Calculated properties

[r2SCAN meta-GGA] Al3FeSi2Ti3 (space group #157): DOS near E_F (about ±0.4 eV) = 0.692 states/eV per atom
[optB88-vdW] TiPd2Au4 (space group C2/m), Mo substituting for Ti, 1 in 4: DOS near E_F (about ±0.4 eV) = 0.499 states/eV per atom
[HSE06 hybrid DFT] Mn2Co8Al5In (space group P2/m): DOS near E_F (about ±0.4 eV) = 0.335 states/eV per atom, spin polarization around the Fermi energy = -16.22 %, maximum local spin moment = 3.674 Bohr magnetons
[GGA-PBEsol] Ni2RhSi3 (space group #123): DOS near E_F (about ±0.4 eV) = 0.505 states/eV per atom